Simulation summary

[DFT (PBE)] Rb₃AuO (space group Pm3̄m), with the lattice vectors of K₃AuO: density of electronic states g(E) within roughly 0.2 eV on either side of the Fermi level = 0.203 states/eV per atom
[DFT (PBE)] L12 Pt₃Sn: density of electronic states g(E) within roughly 0.2 eV on either side of the Fermi level = 0.300 states/eV per atom, Fermi velocity averaged over the Fermi surface = 2.996 10⁵ m/s
[DFT (PBEsol)] Ta₂CuAl (space group P4/mmm): density of electronic states g(E) within roughly 0.2 eV on either side of the Fermi level = 0.750 states/eV per atom, Fermi velocity averaged over the Fermi surface = 3.554 10⁵ m/s, polycrystalline shear modulus in the Voigt-Reuss-Hill approximation = 71.00 GPa, Young's modulus E in the Hill approximation = 188.2 GPa, stiffness matrix element C11 = 321.2 GPa, stiffness matrix element C12 = 100.6 GPa
[r2SCAN meta-GGA] HfNbC₂ (space group P4/mmm): density of electronic states g(E) within roughly 0.2 eV on either side of the Fermi level = 0.281 states/eV per atom, Fermi velocity averaged over the Fermi surface = 7.521 10⁵ m/s, polycrystalline shear modulus in the Voigt-Reuss-Hill approximation = 206.8 GPa, Young's modulus E in the Hill approximation = 497.2 GPa, stiffness matrix element C11 = 542.6 GPa, stiffness matrix element C12 = 165.6 GPa
[rSCAN] Heusler HfPd2Al (space group Fm-3m): density of electronic states g(E) within roughly 0.2 eV on either side of the Fermi level = 0.550 states/eV per atom, Fermi velocity averaged over the Fermi surface = 4.888 10⁵ m/s
[DFT (PBEsol)] TiWN (space group P3m1): density of electronic states g(E) within roughly 0.2 eV on either side of the Fermi level = 0.397 states/eV per atom, Fermi velocity averaged over the Fermi surface = 5.468 10⁵ m/s, polycrystalline shear modulus in the Voigt-Reuss-Hill approximation = 142.5 GPa, Young's modulus E in the Hill approximation = 364.1 GPa, stiffness matrix element C11 = 486.5 GPa, stiffness matrix element C12 = 128.0 GPa
[DFT (PBEsol)] SrZn₅ (space group P6/mmm), with the lattice vectors of LaZn₅: density of electronic states g(E) within roughly 0.2 eV on either side of the Fermi level = 0.384 states/eV per atom
[DFT (PBE)] Hf₂VN₃ (space group I4/mmm): density of electronic states g(E) within roughly 0.2 eV on either side of the Fermi level = 0.449 states/eV per atom, near-EF spin polarization = 23.92 %, largest local magnetic moment (spin contribution) = 1.191 Bohr magnetons
[DFT-LDA] WTaGe₂Si₂ (space group P4mm): density of electronic states g(E) within roughly 0.2 eV on either side of the Fermi level = 0.238 states/eV per atom
[DFT (PBEsol)] B2 YAg, with the lattice vectors of YIn: density of electronic states g(E) within roughly 0.2 eV on either side of the Fermi level = 0.674 states/eV per atom, Fermi velocity averaged over the Fermi surface = 5.264 10⁵ m/s
[DFT (PBE)] γ-TiAl (space group P4/mmm), -0.8% uniaxial strain along [110]: density of electronic states g(E) within roughly 0.2 eV on either side of the Fermi level = 0.898 states/eV per atom, Fermi velocity averaged over the Fermi surface = 3.702 10⁵ m/s
[DFT-LDA] B2 IrAl (space group Pm-3m) (remark: doubtful): density of electronic states g(E) within roughly 0.2 eV on either side of the Fermi level = 0.277 states/eV per atom
[rev-vdW-DF2] B2 ScPt (space group Pm3̄m): density of electronic states g(E) within roughly 0.2 eV on either side of the Fermi level = 0.598 states/eV per atom, Fermi velocity averaged over the Fermi surface = 7.480 10⁵ m/s
[DFT (PBE)] δ-AuSn, under biaxial strain of +0.8% in the (112̄0) plane: density of electronic states g(E) within roughly 0.2 eV on either side of the Fermi level = 0.331 states/eV per atom, Fermi velocity averaged over the Fermi surface = 11.41 10⁵ m/s, energy relative to the unstrained structure = 0.870 meV atom⁻¹, average in-plane stress (tensile positive) = 0.665 GPa
[r2SCAN meta-GGA] VWGe4 (space group P4/mmm): density of electronic states g(E) within roughly 0.2 eV on either side of the Fermi level = 0.354 states/eV per atom, direction-averaged ωp = 3.569 eV, Drude plasma frequency for light polarized in the basal plane = 4.057 eV, ħω_p,c = 2.301 eV, orientation-averaged ρλ product = 18.38 10⁻¹⁶ Ω m², ab-plane ρ × λ = 14.39 10⁻¹⁶ Ω m²
[DFT (PBEsol)] LaNiC₂ (space group Amm2): density of electronic states g(E) within roughly 0.2 eV on either side of the Fermi level = 0.513 states/eV per atom, Fermi velocity averaged over the Fermi surface = 2.925 10⁵ m/s, direction-averaged ωp = 3.190 eV, orientation-averaged ρλ product = 15.59 10⁻¹⁶ Ω m²
[PW91] rocksalt ScP (space group Fm3̄m), at 8 GPa: density of electronic states g(E) within roughly 0.2 eV on either side of the Fermi level = 0.128 states/eV per atom
[r2SCAN meta-GGA] β′-MgAg: density of electronic states g(E) within roughly 0.2 eV on either side of the Fermi level = 0.276 states/eV per atom, Fermi velocity averaged over the Fermi surface = 13.37 10⁵ m/s, polycrystalline shear modulus in the Voigt-Reuss-Hill approximation = 31.12 GPa, Young's modulus E in the Hill approximation = 81.35 GPa, stiffness matrix element C11 = 87.95 GPa, stiffness matrix element C12 = 61.43 GPa; vs measured: C11 = 85 GPa, C12 = 56.35 GPa (beta', single crystal, 300 K)
[DFT (PBEsol)] Heusler ZrCu₂Al: density of electronic states g(E) within roughly 0.2 eV on either side of the Fermi level = 0.317 states/eV per atom, Fermi velocity averaged over the Fermi surface = 7.085 10⁵ m/s, polycrystalline shear modulus in the Voigt-Reuss-Hill approximation = 51.65 GPa, Young's modulus E in the Hill approximation = 138.1 GPa, stiffness matrix element C11 = 186.1 GPa, stiffness matrix element C12 = 118.1 GPa
[DFT (PBEsol)] WMoCGe (space group P3m1): density of electronic states g(E) within roughly 0.2 eV on either side of the Fermi level = 0.368 states/eV per atom, Fermi velocity averaged over the Fermi surface = 4.563 10⁵ m/s, polycrystalline shear modulus in the Voigt-Reuss-Hill approximation = 162.5 GPa, Young's modulus E in the Hill approximation = 407.3 GPa, stiffness matrix element C11 = 431.8 GPa, stiffness matrix element C12 = 173.6 GPa
[DFT (PBEsol)] sederholmite (NiSe): density of electronic states g(E) within roughly 0.2 eV on either side of the Fermi level = 0.619 states/eV per atom, Fermi velocity averaged over the Fermi surface = 4.407 10⁵ m/s, direction-averaged ωp = 5.361 eV, Drude plasma frequency for light polarized in the basal plane = 4.805 eV, ħω_p,c = 6.328 eV, orientation-averaged ρλ product = 8.219 10⁻¹⁶ Ω m²
[DFT (PBE)] hcp Mg (space group P63/mmc), +4.5% biaxial strain in the (10-10) plane, other dimensions held: density of electronic states g(E) within roughly 0.2 eV on either side of the Fermi level = 0.441 states/eV per atom, direction-averaged ωp = 7.963 eV, orientation-averaged ρλ product = 9.505 10⁻¹⁶ Ω m², average in-plane stress (tensile positive) = 2.812 GPa
[r2SCAN meta-GGA] TaHfCN (space group P4/mmm): density of electronic states g(E) within roughly 0.2 eV on either side of the Fermi level = 0.311 states/eV per atom, Fermi velocity averaged over the Fermi surface = 9.241 10⁵ m/s, direction-averaged ωp = 8.082 eV, Drude plasma frequency for light polarized in the basal plane = 8.085 eV, ħω_p,c = 8.075 eV, orientation-averaged ρλ product = 7.309 10⁻¹⁶ Ω m²
[DFT-LDA] fcc Rh, at 15 GPa: density of electronic states g(E) within roughly 0.2 eV on either side of the Fermi level = 1.177 states/eV per atom, Fermi velocity averaged over the Fermi surface = 6.587 10⁵ m/s